DFT results

1. SbB2NAs2 (Imm2): r²SCAN+D3(BJ) lattice parameter a 2.843 Å, cell length b 3.314 Å, unit-cell edge length c 19.21 Å, density ρ 5.636 g/cm3, mean NN distance 1.948 Å, minimum distance from B to its nearest neighbors 1.621 Å
2. InGa5P2As4 (Pm), (001) plane strained biaxially by +2.4%: PBEsol (remark: doubtful: the gap is so narrow that the bands may be inverted) electron effective mass 0.03 m0